We ran GGA-PBEsol on EuAgTeF [P4/nmm, tetragonal] and found that its magnetic moment is 1.75 Bohr magnetons per atom.
When Fe3Au5 [P2/m, monoclinic] is calculated with GGA-PBEsol (remark: not the ground state), the magnetic moment is 0.00 Bohr magnetons per atom.
When Ni2Cr3O8 [Cmc2_1, orthorhombic] is calculated with PBE+U, the magnetic moment is 0.15 Bohr magnetons per atom.
We ran r²SCAN on Fe2TeS6 [P42/mnm] (at 20 GPa) and found that its magnetic moment is 0.33 Bohr magnetons per atom.
When manganese aluminum [Pm-3m, cubic] (noncoplanar tetrahedral spin state) is calculated with r²SCAN, the magnetic moment is 0.00 Bohr magnetons per atom.
When C14H22CuN4 [P-1] (at 1 GPa) is calculated with optB88-vdW+U, the magnetic moment is 0.02 Bohr magnetons per atom.
When Hf3VCo4 [P4/mmm, tetragonal] ((001) plane strained biaxially by +1%) is calculated with HISS, the magnetic moment is 0.63 Bohr magnetons per atom.
When Na3MnO4 [I-42m, tetragonal] is calculated with r²SCAN, the magnetic moment is 0.25 Bohr magnetons per atom.
We ran optPBE-vdW on TiCo2P2 [I4/mmm] (on the lattice of ZrCo2P2) and found that its magnetic moment is 0.22 Bohr magnetons per atom.
When Mg3Y4Fe2 [P2/m] is calculated with MS-B86bl, the magnetic moment is 0.30 Bohr magnetons per atom.
When ScCoC [P4_2/mmc, tetragonal] ((110)-layered antiferromagnetic order) is calculated with WC (remark: doubtful), the magnetic moment is 0.00 Bohr magnetons per atom.
We ran GGA-PBEsol on beta-MnNi and found that its magnetic moment is 2.15 Bohr magnetons per atom.